formula; symmetry; system; theory; result
ZrCuSiP; #129; -; PBEsol, Reuss's bound at 300 K; Reuss bulk modulus at 300 K by PBEsol 146 GPa
NaHSe; #160; -; GGA-PBE; "density 2.84 g/cm³; energy above competing phases -25 meV/atom; cohesive energy 2.57 eV/atom"
LuNbO4; #141; -; r2SCAN meta-GGA; net moment 0.00 μB/atom
NaAg2BiCl6; #148; pair: Ag Na; PET-MAD, in a cluster expansion on structures that the potential relaxed and DFT didn't; "disordering temperature by a learned potential's cluster expansion 202 K; temperature of full disorder by a learned potential's cluster expansion 1353 K; share of antisites at 1000 K by a learned potential's cluster expansion 57.5 %; ordering energy by a learned potential's cluster expansion 3 meV per atom"